At the r²SCAN+rVV10 level, a (101̄0) slab in vacuum with 6 cation layers cleaved from bulk wurtzite GaN (space group P6_3mc) ((2×1) surface cell of 33 Å², 2 HF adsorbed per side) (remark: not checked against measurements) shows a mean cation Bader charge QB in cation layer 1 from the surface, averaged over the upper and lower faces of 1.70 e, a mean cation Bader charge QB in cation layer 2 from the surface, averaged over the upper and lower faces of 1.62 e and a mean cation Bader charge QB in cation layer 3 from the surface, averaged over the upper and lower faces of 1.62 e.
According to harmonic transition-state theory on RPBE//rev-vdW-DF2, the surface reaction SiBr₄(a) → SiBr₃(a) + Br(a) on the Si termination of TiSi(210) (unit cell axes b < c < a) (remark: the saddle is mainly another motion than the bond's breaking) has a log10 of the site-normalized backward rate constant in s⁻¹ at unit coverages, 300 °C of -4.0 and a log₁₀ of the surface reaction probability per collision from the gas phase at 300 °C of -8.5.
According to DD-RSH-CAM, the phosphorus interstitial in α-molybdenum ditelluride (remark: a lower state may be missing; this method missed its lab check) has a highest stable charge state of 1 e and a minimum stable charge state of 0.00 e.
According to r²SCAN+rVV10, a parallel bilayer of ZrSe2 with its upper layer shifted 7/12 of the cell's long diagonal from AbC CaB stacking (sites lettered from the bottom, anions in capitals, AbC AbC is at 1/3) (remark: not checked against measurements) has a ΔE relative to AbC AbC stacking of 31.29 meV per unit cell and a spacing of the atomic planes bounding the van der Waals gap of 3.267 angstrom.
At the DFT (r2SCAN) level, a nitrogen dopant on an oxygen site in monoclinic IGZO (InGaZnO₄) (P2/m) (row-ordered Ga/Zn, charge state -1, at the O site coordinated by 2 Ga (1.90 Å) and 2 Zn (1.99–2.34 Å)) shows a Q_O (Bader, single atom at r = 3.1 Å from the defect centre) of -1.28 e, a mean Bader charge on 2 O atoms at 3.2 Å from the defect centre of -1.31 e, a mean Bader charge on 2 O atoms at 3.3 Å from the defect centre of -1.31 e, a Q_O (Bader, single atom at r = 3.4 Å from the defect centre) of -1.31 e and a Q_Ga (Bader, single atom at r = 3.9 Å from the defect centre) of 1.93 e.
According to r²SCAN+rVV10, lone Bi atom on a substrate-free h-BN monolayer with a four-atom hole left by taking out one B and its three nearest neighbours (remark: not checked against measurements) has an out-of-plane migration barrier through the layer from the landing site of 3.18 eV.
According to CCSD(T)//ωB97X-D3(BJ), the electron-impact fragmentation of ZrF(OH)₂ gas into the cation Zr(OH)₂⁺ and the atomic anion F⁻ (remark: not checked against measurements) has a thermochemical threshold at 0 K of 9.82 eV.
At the optB88-vdW//r²SCAN+rVV10 level, tris(dimethylamino)silane adsorbed on a full inhibitor layer of (dimethylamino)trimethylsilane (bound by SiMe3(NMe2) → SiC5H14N* + ½ H2; 2.0 per nm²) on bare tungsten(110) (cell footprint 1.48 nm²) (remark: not checked against measurements) shows an adsorption energy for molecular (undissociated) adsorption, negative if favourable of -0.86 eV.